DFT results

Mg4SnSiO8 in F-43m; mBJ; computed widest band gap in the vicinity of the Fermi level: 5.177 eV; computed energy of the lowest unoccupied state relative to the highest occupied state: 5.177 eV